beta-ditantalum nitride(11-22) surface by DFT-r2SCAN → surface energy 2.98 J/m²
NaCaPtSn(111) surface (space group #216) by DFT-r2SCAN → surface energy 0.46 J/m²
Hf2PdPt5(10-10) surface (space group #189) by DFT-r2SCAN → surface energy 2.22 J/m²
cubic perovskite AgMgF3(100) surface by DFT-r2SCAN → surface energy 0.64 J/m²